{"compound": "Ca2UF8", "space_group": "I4/mmm", "method": "r2SCAN+U", "E_form [eV atom⁻¹]": -4.10}
{"compound": "La2Si3O9", "space_group": "P63/m", "method": "r²SCAN", "a-axis lattice thermal conductivity at 300 K (r2SCAN, phonon BTE) [W m⁻¹ K⁻¹]": 3.12, "κ_ph(300 K) parallel to b from the Peierls–Boltzmann equation at the r²SCAN level [W m⁻¹ K⁻¹]": 3.12, "c-axis phonon thermal conductivity κ_ph at T = 300 K (Boltzmann transport equation, r²SCAN meta-GGA) [W m⁻¹ K⁻¹]": 2.80, "phonon mean free path at 50% cumulative lattice thermal conductivity at 300 K (BTE, r2SCAN) [nm]": 14.3, "average LTC at 300 K excluding isotope scattering, from r2SCAN Boltzmann transport calculations [W m⁻¹ K⁻¹]": 3.03, "four-phonon scattering fraction for heat-carrying modes at 300 K from the Boltzmann transport equation with r2SCAN [%]": 14.9}
{"compound": "Y4S5", "space_group": "I4/m", "method": "r2SCAN+rVV10", "total magnetic moment per atom [μ_B/atom]": 0.00}
{"compound": "Ce3SbAs2", "space_group": "Immm", "method": "r2SCAN+rVV10", "remark": "the magnetic order is undecided", "site magnetic moment (max.) [μ_B]": 0.97, "saturation magnetic polarisation J_s [T]": 0.00, "unsigned degree of spin polarisation at E_F [%]": 0.00, "ferromagnetic stabilization energy relative to the lowest competing magnetic order [meV per magnetic atom]": -1}